Calculations on Ag2Al2Au7 [Imm2] with r2SCAN meta-GGA yield a principal EFG component V_zz at the Al site of -1.97 ×10²¹ V/m², an EFG asymmetry parameter η at the Al site of 0.16, an absolute value of the nuclear quadrupole coupling constant of aluminum of 6.97 MHz and an Al NQR frequency ν_NQR (highest line) of 2.08 MHz.